First-principles data

Within r²SCAN, W self-diffusion along the Σ3 (111)[1-10] symmetric tilt grain boundary in bcc W (remark: this method missed its lab check) is found to have a migration barrier of the W vacancy (along [1-10]) of 0.61 eV, a migration barrier of the W vacancy (along [11-2]) of 0.61 eV, a migration barrier of the W self-interstitial (along [1-10]) of 1.64 eV and a migration barrier of the W self-interstitial (along [11-2]) of 1.64 eV.